{"formula": "trigonal Se", "case": "+2% uniaxial strain along [0001], other dimensions held", "xc": "MACE-MPA-0+D3(BJ) (machine-learned potential)", "remark": "doubtful: it relaxed to a cell whose proportions differ from the given one's by over 8%", "energy relative to the unstrained cell [meV/atom]": 1.747, "uniaxial stress, positive in tension [GPa]": 0.970}
{"formula": "KLaO6Ti2", "sg": "Amm2, no. 38", "case": "+3.6% shear strain between [001] and [100]", "xc": "DFT (PBEsol)", "calculated smallest direct gap [eV]": 2.486}
{"formula": "MgCd3S2Se2", "sg": "P3m1", "xc": "DFT (PBEsol)", "lowest optical phonon at the zone centre (negative if imaginary) [cm⁻¹]": 28.76}
{"formula": "AgCuZr4", "sg": "C2/m, no. 12", "case": "+1.5% biaxial strain in the (010) plane", "xc": "MACE-MPA-0 (machine-learned potential)", "volume [Å³/atom]": 20.8}
{"formula": "Fe2Ni", "sg": "P-3m1, no. 164", "xc": "PET-OMat-S (machine-learned potential)", "volume [Å³/atom]": 11.5}
{"formula": "BaNi2As2", "sg": "C2/m", "xc": "DFT (PBE)", "formation energy [eV/atom]": -0.64}
{"formula": "Ru3IrO8", "sg": "C2/m", "case": "-0.75% biaxial strain in the (001) plane", "xc": "BLYP", "volume [Å³/atom]": 11.1}
{"formula": "C2HfSi", "sg": "P63mc, no. 186", "xc": "SCAN", "electron effective mass [m_e]": 0.52}
{"formula": "Hg8S4SeTe3", "sg": "Cmm2, no. 35", "xc": "DFT (PBEsol)", "density of states within about 0.4 eV of the Fermi level [states/eV per atom]": 0.406}
{"formula": "Li2Fe12P7", "sg": "P-6", "xc": "DFT (PBE)", "lattice constant a [Å]": 8.870, "lattice constant c [Å]": 3.547}
{"formula": "Al2Ga3InN6", "sg": "Cm, no. 8", "xc": "DFT (LDA)", "remark": "doubtful", "hole mass (harmonic mean over directions) [m_e]": 0.619}
{"formula": "BO4V", "sg": "I-4, no. 82", "case": "+1.6% uniaxial strain along [110]", "xc": "PET-MAD-S 1.6 (machine-learned potential)", "volume [Å³/atom]": 13.7}
{"formula": "Ge3Ni8Si5", "sg": "Cm, no. 8", "case": "-0.8% uniaxial strain along [010]", "xc": "DFT (PBEsol)", "volume [Å³/atom]": 12.3}
{"formula": "Al4AsP3", "sg": "I-42m, no. 121", "xc": "PET-OMAD-S (machine-learned potential)", "elastic constant C44 [GPa]": 53.64, "Poisson's ratio (Hill average)": 0.278, "Vickers hardness (empirical estimate) [GPa]": 6.165, "longitudinal speed of sound in a polycrystal [km/s]": 6.989, "transverse speed of sound in a polycrystal [km/s]": 3.873, "elastic Debye temperature [K]": 465.4}
{"formula": "1T-TaSe2", "sg": "P-3m1", "case": "-3% biaxial strain in the (0001) plane", "xc": "PBE+D3(BJ)", "density of states within about 0.2 eV of the Fermi level [states/eV per atom]": 0.445, "mean Fermi velocity [10⁵ m/s]": 6.501, "energy relative to the unstrained cell [meV/atom]": 21.10, "mean in-plane stress, positive in tension [GPa]": -5.729}
{"formula": "Cd3Pd", "sg": "Pm-3m, no. 221", "xc": "PET-MAD-S 1.6 (machine-learned potential)", "formation energy [eV/atom]": -0.24}